Computed values

amorphous Si93Mg7 oxynitride with 40% N was studied in r²SCAN+rVV10 (remark: a learned potential made the glass), where its ε∞ equals 2.92 and its static dielectric constant equals 6.04.
Within r²SCAN+rVV10, amorphous Ta2O5-ZrO2-SiO2 (molar ratio 69.5:16.9:13.6) (remark: a learned potential made the glass; this method failed its lab check; its conductivities tend to be low) is found to have an Allen–Feldman κ at 600 K of 0.763 W/m-K.